{"compound": "Sb2S2Se", "space_group": "R-3m, #166", "method": "rev-vdW-DF2", "hole effective mass (harmonic mean over directions) [m0]": 0.351, "polycrystalline shear modulus in the Voigt-Reuss-Hill approximation [GPa]": 23.42, "modulus of elasticity (Hill average) [GPa]": 57.98, "second-order elastic constant C11 [GPa]": 91.11, "second-order elastic constant C12 [GPa]": 28.41}